Calculated properties

compound, symmetry, functional, theoretical bandgap energy [eV]
In2B3P3As2, R3m, HSE, 0.00